vdW-DF-cx predicts that rhombohedral Cl1 H1 La1 [#166] has a magnetic moment per atom of 0.00 μ_B/atom. HSE with spin-orbit coupling, exact exchange interpolated by composition gives GaIn3As3P under −1.8% strain an intervalley separation from Γ to the lowest X or L valley of 0.444 eV.